Simulation summary

When gaseous RuH2(PF3)3 (name: dihydridotris(trifluorophosphine)ruthenium) is calculated with G0W0@ωB97X-D3(BJ)//ωB97X-D3(BJ) (remark: not checked against measurements), the EB of occupied level 1 (numbered from the HOMO, degenerate levels grouped) is 9.8 eV, the EB of occupied level 2 (numbered from the HOMO, degenerate levels grouped) is 10.4 eV, the EB of occupied level 3 (numbered from the HOMO, degenerate levels grouped) is 11.0 eV, the EB of occupied level 4 (numbered from the HOMO, degenerate levels grouped) is 12.6 eV, the EB of occupied level 5 (numbered from the HOMO, degenerate levels grouped) is 12.6 eV and the EB of occupied level 6 (numbered from the HOMO, degenerate levels grouped) is 13.9 eV.
When gaseous MoCp(OH)2 (name: (cyclopentadienyl)dihydroxomolybdenum) is calculated with G0W0@ωB97X-D3(BJ)//ωB97X-D3(BJ) (remark: not checked against measurements; a ground state's spin is unsure), the EB of occupied level 1 (numbered from the HOMO, degenerate levels grouped) is 6.3 eV, the EB of occupied level 2 (numbered from the HOMO, degenerate levels grouped) is 6.7 eV, the EB of occupied level 3 (numbered from the HOMO, degenerate levels grouped) is 6.8 eV, the EB of occupied level 4 (numbered from the HOMO, degenerate levels grouped) is 9.5 eV, the EB of occupied level 5 (numbered from the HOMO, degenerate levels grouped) is 9.8 eV and the EB of occupied level 6 (numbered from the HOMO, degenerate levels grouped) is 10.9 eV.
When gaseous Si(CF3)F (name: fluoro(trifluoromethyl)silicon) is calculated with G0W0@ωB97X-D3(BJ)//ωB97X-D3(BJ), the EB of occupied level 1 (numbered from the HOMO, degenerate levels grouped) is 10.5 eV, the EB of occupied level 2 (numbered from the HOMO, degenerate levels grouped) is 14.1 eV, the EB of occupied level 3 (numbered from the HOMO, degenerate levels grouped) is 15.2 eV, the EB of occupied level 4 (numbered from the HOMO, degenerate levels grouped) is 15.8 eV, the EB of occupied level 5 (numbered from the HOMO, degenerate levels grouped) is 16.8 eV and the EB of occupied level 6 (numbered from the HOMO, degenerate levels grouped) is 18.7 eV.
We ran G0W0@ωB97X-D3(BJ)//ωB97X-D3(BJ) on gaseous MoF4(OH) (name: tetrafluoro(hydroxo)molybdenum) (remark: not checked against measurements) and found that its EB of occupied level 1 (numbered from the HOMO, degenerate levels grouped) is 10.2 eV, its EB of occupied level 2 (numbered from the HOMO, degenerate levels grouped) is 14.0 eV, its EB of occupied level 3 (numbered from the HOMO, degenerate levels grouped) is 14.0 eV, its EB of occupied level 4 (numbered from the HOMO, degenerate levels grouped) is 14.3 eV, its EB of occupied level 5 (numbered from the HOMO, degenerate levels grouped) is 14.7 eV and its EB of occupied level 6 (numbered from the HOMO, degenerate levels grouped) is 14.9 eV.
When gaseous SnMe3(iPr) (name: isopropyltrimethyltin) is calculated with G0W0@ωB97X-D3(BJ)//ωB97X-D3(BJ), the EB of occupied level 1 (numbered from the HOMO, degenerate levels grouped) is 9.2 eV.
We ran G0W0@ωB97X-D3(BJ)//ωB97X-D3(BJ) on gaseous SH(NEt2) (name: (diethylamido)hydridosulfur) and found that its EB of occupied level 1 (numbered from the HOMO, degenerate levels grouped) is 9.2 eV, its EB of occupied level 2 (numbered from the HOMO, degenerate levels grouped) is 9.3 eV, its EB of occupied level 3 (numbered from the HOMO, degenerate levels grouped) is 11.8 eV, its EB of occupied level 4 (numbered from the HOMO, degenerate levels grouped) is 12.4 eV, its EB of occupied level 5 (numbered from the HOMO, degenerate levels grouped) is 12.6 eV and its EB of occupied level 6 (numbered from the HOMO, degenerate levels grouped) is 13.3 eV.
When gaseous Si2H3 (name: disilenyl radical) is calculated with G0W0@ωB97X-D3(BJ)//ωB97X-D3(BJ) (remark: not checked against measurements), the EB of occupied level 1 (numbered from the HOMO, degenerate levels grouped) is 8.6 eV, the EB of occupied level 2 (numbered from the HOMO, degenerate levels grouped) is 8.9 eV, the EB of occupied level 3 (numbered from the HOMO, degenerate levels grouped) is 9.1 eV, the EB of occupied level 4 (numbered from the HOMO, degenerate levels grouped) is 10.9 eV, the EB of occupied level 5 (numbered from the HOMO, degenerate levels grouped) is 11.1 eV and the EB of occupied level 6 (numbered from the HOMO, degenerate levels grouped) is 13.0 eV.
When gaseous GaMeF2 (name: difluoro(methyl)gallium) is calculated with G0W0@ωB97X-D3(BJ)//ωB97X-D3(BJ), the EB of occupied level 1 (numbered from the HOMO, degenerate levels grouped) is 12.4 eV.
We ran G0W0@ωB97X-D3(BJ)//ωB97X-D3(BJ) on gaseous ScCl3(NHMe2) (name: trichloro(dimethylamine)scandium) (remark: not checked against measurements) and found that its EB of occupied level 1 (numbered from the HOMO, degenerate levels grouped) is 11.1 eV, its EB of occupied level 2 (numbered from the HOMO, degenerate levels grouped) is 11.5 eV, its EB of occupied level 3 (numbered from the HOMO, degenerate levels grouped) is 11.7 eV, its EB of occupied level 4 (numbered from the HOMO, degenerate levels grouped) is 12.1 eV, its EB of occupied level 5 (numbered from the HOMO, degenerate levels grouped) is 12.2 eV and its EB of occupied level 6 (numbered from the HOMO, degenerate levels grouped) is 12.7 eV.
We ran G0W0@ωB97X-D3(BJ)//ωB97X-D3(BJ) on gaseous SeEtF (name: ethylfluoroselenium) and found that its EB of occupied level 1 (numbered from the HOMO, degenerate levels grouped) is 9.0 eV, its EB of occupied level 2 (numbered from the HOMO, degenerate levels grouped) is 11.6 eV, its EB of occupied level 3 (numbered from the HOMO, degenerate levels grouped) is 13.4 eV, its EB of occupied level 4 (numbered from the HOMO, degenerate levels grouped) is 13.9 eV, its EB of occupied level 5 (numbered from the HOMO, degenerate levels grouped) is 14.5 eV and its EB of occupied level 6 (numbered from the HOMO, degenerate levels grouped) is 15.0 eV.
We ran G0W0@ωB97X-D3(BJ)//ωB97X-D3(BJ) on gaseous GeH3I (name: iodogermane) and found that its EB of occupied level 1 (numbered from the HOMO, degenerate levels grouped) is 9.9 eV, its EB of occupied level 2 (numbered from the HOMO, degenerate levels grouped) is 11.7 eV, its EB of occupied level 3 (numbered from the HOMO, degenerate levels grouped) is 13.1 eV and its EB of occupied level 4 (numbered from the HOMO, degenerate levels grouped) is 18.6 eV.
When gaseous GaH3(SMe2) (name: (dimethyl sulfide)trihydridogallium) is calculated with G0W0@ωB97X-D3(BJ)//ωB97X-D3(BJ), the EB of occupied level 1 (numbered from the HOMO, degenerate levels grouped) is 10.2 eV.
We ran G0W0@ωB97X-D3(BJ)//ωB97X-D3(BJ) on gaseous SiMe2(OtBu) (name: (tert-butoxo)dimethylsilicon) (remark: not checked against measurements) and found that its EB of occupied level 1 (numbered from the HOMO, degenerate levels grouped) is 7.4 eV, its EB of occupied level 2 (numbered from the HOMO, degenerate levels grouped) is 10.0 eV, its EB of occupied level 3 (numbered from the HOMO, degenerate levels grouped) is 10.2 eV, its EB of occupied level 4 (numbered from the HOMO, degenerate levels grouped) is 10.8 eV, its EB of occupied level 5 (numbered from the HOMO, degenerate levels grouped) is 11.1 eV and its EB of occupied level 6 (numbered from the HOMO, degenerate levels grouped) is 11.4 eV.
When gaseous TiH(vinyl)3 (name: hydridotrivinyltitanium) is calculated with G0W0@ωB97X-D3(BJ)//ωB97X-D3(BJ) (remark: not checked against measurements), the EB of occupied level 1 (numbered from the HOMO, degenerate levels grouped) is 9.3 eV, the EB of occupied level 2 (numbered from the HOMO, degenerate levels grouped) is 9.4 eV, the EB of occupied level 3 (numbered from the HOMO, degenerate levels grouped) is 9.8 eV, the EB of occupied level 4 (numbered from the HOMO, degenerate levels grouped) is 11.0 eV, the EB of occupied level 5 (numbered from the HOMO, degenerate levels grouped) is 14.0 eV and the EB of occupied level 6 (numbered from the HOMO, degenerate levels grouped) is 14.6 eV.
We ran G0W0@ωB97X-D3(BJ)//ωB97X-D3(BJ) on gaseous SnCl (name: tin monochloride) (remark: not checked against measurements) and found that its EB of occupied level 1 (numbered from the HOMO, degenerate levels grouped) is 7.2 eV, its EB of occupied level 2 (numbered from the HOMO, degenerate levels grouped) is 10.8 eV, its EB of occupied level 3 (numbered from the HOMO, degenerate levels grouped) is 11.3 eV, its EB of occupied level 4 (numbered from the HOMO, degenerate levels grouped) is 11.5 eV, its EB of occupied level 5 (numbered from the HOMO, degenerate levels grouped) is 11.7 eV and its EB of occupied level 6 (numbered from the HOMO, degenerate levels grouped) is 14.8 eV.
When gaseous SiF2(OH) (name: difluoro(hydroxo)silicon) is calculated with G0W0@ωB97X-D3(BJ)//ωB97X-D3(BJ) (remark: not checked against measurements), the EB of occupied level 1 (numbered from the HOMO, degenerate levels grouped) is 10.0 eV, the EB of occupied level 2 (numbered from the HOMO, degenerate levels grouped) is 13.7 eV, the EB of occupied level 3 (numbered from the HOMO, degenerate levels grouped) is 14.5 eV, the EB of occupied level 4 (numbered from the HOMO, degenerate levels grouped) is 15.0 eV, the EB of occupied level 5 (numbered from the HOMO, degenerate levels grouped) is 15.9 eV and the EB of occupied level 6 (numbered from the HOMO, degenerate levels grouped) is 16.4 eV.
We ran G0W0@ωB97X-D3(BJ)//ωB97X-D3(BJ) on gaseous GeCl3(OSiMe3) (name: trichloro(trimethylsiloxy)germane) and found that its EB of occupied level 1 (numbered from the HOMO, degenerate levels grouped) is 11.0 eV, its EB of occupied level 2 (numbered from the HOMO, degenerate levels grouped) is 12.1 eV, its EB of occupied level 3 (numbered from the HOMO, degenerate levels grouped) is 12.6 eV, its EB of occupied level 4 (numbered from the HOMO, degenerate levels grouped) is 12.9 eV, its EB of occupied level 5 (numbered from the HOMO, degenerate levels grouped) is 13.9 eV and its EB of occupied level 6 (numbered from the HOMO, degenerate levels grouped) is 14.2 eV.
We ran G0W0@ωB97X-D3(BJ)//ωB97X-D3(BJ) on gaseous S(O)H (name: hydridooxosulfur) (remark: not checked against measurements) and found that its EB of occupied level 1 (numbered from the HOMO, degenerate levels grouped) is 10.1 eV, its EB of occupied level 2 (numbered from the HOMO, degenerate levels grouped) is 11.2 eV, its EB of occupied level 3 (numbered from the HOMO, degenerate levels grouped) is 11.6 eV, its EB of occupied level 4 (numbered from the HOMO, degenerate levels grouped) is 13.4 eV, its EB of occupied level 5 (numbered from the HOMO, degenerate levels grouped) is 14.6 eV and its EB of occupied level 6 (numbered from the HOMO, degenerate levels grouped) is 15.2 eV.
We ran G0W0@ωB97X-D3(BJ)//ωB97X-D3(BJ) on gaseous MoMeCl (name: chloro(methyl)molybdenum) (remark: not checked against measurements) and found that its EB of occupied level 1 (numbered from the HOMO, degenerate levels grouped) is 8.4 eV, its EB of occupied level 2 (numbered from the HOMO, degenerate levels grouped) is 8.4 eV, its EB of occupied level 3 (numbered from the HOMO, degenerate levels grouped) is 8.9 eV, its EB of occupied level 4 (numbered from the HOMO, degenerate levels grouped) is 10.2 eV, its EB of occupied level 5 (numbered from the HOMO, degenerate levels grouped) is 10.6 eV and its EB of occupied level 6 (numbered from the HOMO, degenerate levels grouped) is 11.2 eV.
When gaseous SnCl2(C2H4) (name: dichloro(ethylene)tin) is calculated with G0W0@ωB97X-D3(BJ)//ωB97X-D3(BJ), the EB of occupied level 1 (numbered from the HOMO, degenerate levels grouped) is 9.6 eV.
We ran G0W0@ωB97X-D3(BJ)//ωB97X-D3(BJ) on gaseous MoCl2Br3 (name: tribromodichloromolybdenum) (remark: not checked against measurements) and found that its EB of occupied level 1 (numbered from the HOMO, degenerate levels grouped) is 9.3 eV, its EB of occupied level 2 (numbered from the HOMO, degenerate levels grouped) is 9.8 eV, its EB of occupied level 3 (numbered from the HOMO, degenerate levels grouped) is 10.4 eV, its EB of occupied level 4 (numbered from the HOMO, degenerate levels grouped) is 10.6 eV, its EB of occupied level 5 (numbered from the HOMO, degenerate levels grouped) is 10.9 eV and its EB of occupied level 6 (numbered from the HOMO, degenerate levels grouped) is 11.2 eV.
We ran G0W0@ωB97X-D3(BJ)//ωB97X-D3(BJ) on gaseous Ta(OEt)4 (name: tetraethoxotantalum) (remark: not checked against measurements) and found that its EB of occupied level 1 (numbered from the HOMO, degenerate levels grouped) is 6.2 eV, its EB of occupied level 2 (numbered from the HOMO, degenerate levels grouped) is 9.7 eV, its EB of occupied level 3 (numbered from the HOMO, degenerate levels grouped) is 10.2 eV, its EB of occupied level 4 (numbered from the HOMO, degenerate levels grouped) is 10.4 eV, its EB of occupied level 5 (numbered from the HOMO, degenerate levels grouped) is 11.0 eV and its EB of occupied level 6 (numbered from the HOMO, degenerate levels grouped) is 11.4 eV.
We ran G0W0@ωB97X-D3(BJ)//ωB97X-D3(BJ) on gaseous CH2Br2 (name: dibromomethane) and found that its EB of occupied level 1 (numbered from the HOMO, degenerate levels grouped) is 10.5 eV, its EB of occupied level 2 (numbered from the HOMO, degenerate levels grouped) is 10.8 eV, its EB of occupied level 3 (numbered from the HOMO, degenerate levels grouped) is 11.2 eV, its EB of occupied level 4 (numbered from the HOMO, degenerate levels grouped) is 14.1 eV, its EB of occupied level 5 (numbered from the HOMO, degenerate levels grouped) is 14.9 eV and its EB of occupied level 6 (numbered from the HOMO, degenerate levels grouped) is 16.6 eV.
We ran G0W0@ωB97X-D3(BJ)//ωB97X-D3(BJ) on gaseous InCl2I (name: dichloroiodoindium) and found that its EB of occupied level 1 (numbered from the HOMO, degenerate levels grouped) is 10.6 eV.